Computed values

Br-doped InGaZnO4 (R3m, 6.25% of O sites substituted, 3.1×10²¹ cm⁻³), crystal with Ga and Zn in separate layers, periodic array of neutral dopants, site beside 1 Ga and 3 Zn, at the undoped r2SCAN lattice, site symmetry 3m, no spin-orbit coupling by HSE06 on r2SCAN geometries (remark: not checked against measurements; the structure may be peculiar to so small a cell) -> number of free electrons per dopant atom 1
I-doped ZnSe (F-43m, 6.9×10²⁰ cm⁻³, 3.12% of Se sites substituted), periodic array of neutral dopants, at the undoped r2SCAN lattice, no spin-orbit coupling by LAK on r2SCAN geometries (remark: not checked against measurements) -> number of free electrons per dopant atom 1
S-substituted GaAlAs2 (P-4m2, 1.56% of As atoms replaced, dopant density 3.4×10²⁰ cm⁻³), ordered alloy, periodic array of neutral dopants, at the undoped r2SCAN lattice, no spin-orbit coupling by LAK on r2SCAN geometries (remark: not checked against measurements) -> number of free electrons per dopant atom 1
selenium-doped cubic BN (space group F-43m), 3.12% N-site substitution, 2.7×10²¹ cm⁻³, periodic array of neutral dopants, at the undoped r2SCAN lattice, no spin-orbit coupling by DFT-r2SCAN (remark: not checked against measurements) -> number of free electrons per dopant atom 1
niobium-doped In2O3 (Ia-3) containing 4.8×10²⁰ cm⁻³ of substitutional Nb_In (1.56% of that sublattice), periodic array of neutral dopants, site beside 6 O, at the undoped r2SCAN lattice, site symmetry 2, no spin-orbit coupling by TASK on r2SCAN geometries (remark: not checked against measurements) -> number of free electrons per dopant atom 2
GaN (space group P63mc) doped with 1.2×10²¹ cm⁻³ Zr (2.78% of the Ga sublattice), periodic array of neutral dopants, at the undoped r2SCAN lattice, no spin-orbit coupling by HSE06 on r2SCAN geometries (remark: not checked against measurements) -> number of free electrons per dopant atom 1, calculated undoped host band gap 3.199 eV
diamond:As (Fd-3m host, 0.781% As occupancy of the C sites, 1.4×10²¹ dopants per cm³), periodic array of neutral dopants, at the undoped r2SCAN lattice, no spin-orbit coupling by LAK on r2SCAN geometries (remark: not checked against measurements) -> number of free electrons per dopant atom 1
Re-doped InGaZnO4 (R3m, 11.1% of Zn sites substituted, 1.4×10²¹ cm⁻³), crystal with Ga and Zn in separate layers, periodic array of neutral dopants, at the undoped r2SCAN lattice, site symmetry 1, no spin-orbit coupling by TASK on r2SCAN geometries (remark: not checked against measurements; another form is close in energy, and other methods may prefer it; one dopant per cell can't show mixed charge states) -> number of free electrons per dopant atom 1
Cl-doped CdTe (F-43m, 9.0×10²⁰ cm⁻³, 6.25% of Te sites substituted), periodic array of neutral dopants, at the undoped r2SCAN+rVV10 lattice, no spin-orbit coupling by LAK on r2SCAN geometries (remark: not checked against measurements) -> number of free electrons per dopant atom 1
Se-doped GaP (F-43m, 3.9×10²⁰ cm⁻³, 1.56% of P sites substituted), periodic array of neutral dopants, at the undoped r2SCAN lattice, no spin-orbit coupling by LAK on r2SCAN geometries (remark: not checked against measurements) -> number of free electrons per dopant atom 1
F-43m BP with [Ge_B] = 2.7×10²¹ cm⁻³ (6.25% of B sites), periodic array of neutral dopants, at the undoped r2SCAN lattice, no spin-orbit coupling by DFT-r2SCAN (remark: not checked against measurements) -> number of free electrons per dopant atom 1
Si-doped MgZnO2 (Pmc2₁) with 3.12% of the Mg sites replaced by Si (6.6×10²⁰ cm⁻³), ordered alloy, periodic array of neutral dopants, at the undoped r2SCAN lattice, no spin-orbit coupling by TASK on r2SCAN geometries (remark: not checked against measurements) -> number of free electrons per dopant atom 2